[r2SCAN meta-GGA] Co6Rh [C2/m]: density = 9.467 g/cm³, mean distance to the nearest neighbour = 2.480 Å, lattice constant a = 8.369 Å, lattice constant b = 2.561 Å, lattice constant c = 7.502 Å, β of the conventional cell = 95.07 °
[r2SCAN meta-GGA] Nb10Ge7 [P-31m]: bulk modulus = 186 GPa
[HSE06+BSE] KBaP [F-43m]: binding energy of the lowest direct exciton = 0.410 eV
[rVV10] C8H26Al2N4 [P-1] (remark: doubtful: the cell isn't fully relaxed): calculated band gap = 3.5 eV